Computed values

* β-Si3N4 (10-10) facet functionalized with NH2 at 4.5/nm² and NH at 4.5/nm², surface N atom (bonded to 2 H and Si; accepting an H bond from N, donating an H bond to N; level with the surface's top heavy atom; one of 6 alike): r²SCAN+rVV10 shortest bond length N-H 1.01 Å, longest bond length N-H 1.02 Å, bond length N-Si 1.73 Å, hydrogen-bond length from H to its acceptor (accepted from N) 2.14 Å, hydrogen-bond length from H to its acceptor (donated to N) 2.14 Å